First-principles data

amorphous Si3N4 with 4.3 NH2 and 4.3 NH per nm², reaction Ru(dmbd)(CO)3 → RuC9H10O3(NH2)* (in which the surface's Si-N bond parts, with what it took from the surface in brackets; Ru(dmbd)(CO)3 = tricarbonyl(2,3-dimethylbutadiene)ruthenium) at a full inhibitor layer of butanal (bound by butanal → C4H8O*; 0.9 per nm²), 1.16 nm² cell, gas at 10 Pa / transition-state theory on ωB97M-V//r2SCAN+rVV10 (remark: not checked against measurements; its edge-sharing tetrahedra may be unusually reactive; one patch of a glass that a learned potential made; the slab has a lower form; with estimated vibrations) / base-10 logarithm of the unimolecular rate constant from the adsorbed state in s⁻¹ at 250 °C: -4.8
Cr adatom on free-standing monolayer 2H-WSe2 / r2SCAN+rVV10 (remark: such values missed their lab check) / (+1/0) level relative to the valence band maximum: 0.79 eV / (+1/0) level's depth below the conduction band minimum: 0.91 eV / absolute (+1/0) transition level (vacuum level = 0): -4.56 eV
methylated amorphous SiO2 with 2.8 Si-CH3/nm² and 1.4 OH/nm² (model of SiOCH), reaction O-H* + Ru(dmbd)(CO)3 → O-Ru(CO)3(dmbd·H)* (Ru(dmbd)(CO)3 = tricarbonyl(2,3-dimethylbutadiene)ruthenium) at a full inhibitor layer of acetic acid (bound by AcOH + OH* → C2H3O2* + H2O; 0.7 per nm²), 1.45 nm² surface unit cell, gas-phase pressure of 10 Pa / transition-state theory on r2SCAN+rVV10 (remark: not checked against measurements; an unconfirmed saddle; one patch of a glass that a learned potential made; the product can fall back, so it assumes a further step that takes 1 s; the slab may have a lower form; with estimated vibrations) / log10 of net reaction events per site per second at 150 °C, disregarding competing reactions: -33.9 / log10 of net reaction events per site per second at 250 °C, disregarding competing reactions: -30.3 / log10 of net reaction events per site per second at 350 °C, disregarding competing reactions: -27.9
aqueous [Ru(C3H2O4)(H2O)4]⁺ ion, octahedral, doublet, ligand bound by 2 carboxyl O; ligand, in any protonation state: malonate / B3LYP-D4/C-PCM with no outer waters / largest harmonic wavenumber: 3790 cm-1
Ir [Fm-3m], Ru on Ir's site at the intrinsic stacking fault on (111) / PBEsol on r2SCAN geometries (remark: not checked against measurements) / E_seg at the site nearest the fault plane, negative for binding: -0.074 eV
dissociation of adsorbed SiCl2I2 into SiClI2* and Cl* on Si-terminated t-WSi2(112) (tetragonal) / rev-vdW-DF2 (remark: this method missed its lab check; an adsorbate has partly split; further bonds break past the saddle) / activation energy from the adsorbed reactant: 0.84 eV
amorphous HfO2 with 6.7 OH per nm², reaction Hf(NMe2)4 → HfC8H24N4(H)* (in which the surface's O-H bond parts, with what it took from the surface in brackets; Hf(NMe2)4 = tetrakis(dimethylamido)hafnium) at a full inhibitor layer of 1,2,4-triazole (bound by triazole + OH* → C2H2N3* + H2O; 4.2 per nm²), 1.19 nm² cell / r2SCAN+rVV10 (remark: one patch of a glass that a learned potential made) / reacting N-H distance at the transition state: 1.48 Å / reacting O-H distance at the transition state: 1.17 Å
pristine (10-10) face of GaN, ordered monolayer of the thiol C8H18S (R-SH → RS* + H*, R = octyl, H* on a surface anion), coverage 3.04 molecules nm⁻², 1 per surface cell / BEEF-vdW on rev-vdW-DF2 geometries (remark: not checked against measurements) / reaction energy per molecule relative to the uncoated surface and gas-phase molecules (negative = favorable): -2.94 eV
ferroelectric orthorhombic phase of ZrO2 with 12.5% Ce on cation sites, the dopants in a cluster of adjacent sites, Zr28Ce4O64 supercell, cell shape and volume relaxed to zero stress / r2SCAN+rVV10 / cell length a: 5.304 Å / b-axis length: 5.114 Å / lattice constant c: 5.141 Å
Ru, Pd on a lattice site / DFT-r2SCAN (remark: the same calculation in PBEsol missed its lab check) / trace of the relaxation volume tensor: 1.1 Å³ / formation energy sensitivity to equibiaxial tensile strain in the (001) plane, ∂E_form/∂ε: -23 meV/% / strain derivative of the defect formation energy under uniaxial tension along [100]: -9 meV/%
isolated slab of 10 cation layers cleaved from bulk rutile TiO2 (P42/mnm) along the (101) plane, zero adsorbate coverage / r2SCAN+rVV10 (remark: this method missed its lab check) / percent change in the distance between cation planes 1 and 2 with respect to the bulk (counting inward from each surface and averaging the two): -5.2 % / percent change in the distance between cation planes 2 and 3 with respect to the bulk (counting inward from each surface and averaging the two): 3.0 % / percent change in the distance between cation planes 3 and 4 with respect to the bulk (counting inward from each surface and averaging the two): -1.7 % / percent change in the distance between cation planes 4 and 5 with respect to the bulk (counting inward from each surface and averaging the two): 1.2 % / percent change in the distance between cation planes 5 and 6 with respect to the bulk (counting inward from each surface and averaging the two): -1.0 %
diamond cubic Si [Fd-3m], Ga on Si's site next to interstitial C, charge 0, spin 1/2, about C2v symmetry, nucleus: Si with 4 Si at 2.35 to 2.36 Å, 8.95 Å from the atom with the most spin, mean of 4 alike / DFT-HSE06 (remark: rough, as it's sensitive to the k-mesh; the isotropic part lacks core polarization) / ²⁹Si HFC Axx (principal value of smallest magnitude): -4.10 MHz / intermediate-magnitude principal value of the ²⁹Si hyperfine tensor: -4.25 MHz / largest-magnitude principal value of the ²⁹Si hyperfine tensor: -4.83 MHz